Calculated properties

Bi3Mg4Rb [P4/mmm] by SevenNet-l3i5 (machine-learned potential) → formation energy -0.31 eV per atom
ordered In0.6Al0.4As0.4Sb0.6 [R3m] by r2SCAN meta-GGA → formation energy -0.27 eV per atom
Mo3Ir2NiSi3 [P3m1] by GGA-PBEsol → formation energy 0.00 eV per atom
Mn2Li2NiO6 [R3] by GGA-PBEsol → formation energy -1.72 eV per atom
ordered BaMg0.75Cd0.25 [P4/mmm] by HSE06 hybrid DFT → formation energy -0.12 eV per atom
Sc4YN5 [R-3m] by r2SCAN+rVV10 (remark: doubtful: it includes the strain energy of another functional's geometry) → formation energy -2.22 eV per atom
Au2Ba [P6/mmm] by HSE06 hybrid DFT (remark: doubtful: it includes the strain energy of another functional's geometry) → formation energy -0.72 eV per atom
CaNaP [F-43m] by PET-MAD-S 1.6 (machine-learned potential) → formation energy -1.00 eV per atom
ordered Mg0.8Zn0.2Te [R-3m] by PET-MAD-S 1.6 (machine-learned potential) → formation energy -0.83 eV per atom
CuAu5Ag [Imm2] by MACE-MPA-0 (machine-learned potential) → formation energy -0.02 eV per atom
NiCoCl6 [P-31m] by rev-vdW-DF2 → formation energy -0.70 eV per atom
ZnAg2Si2 [C2/m] by RPA@r2SCAN → formation energy 0.33 eV per atom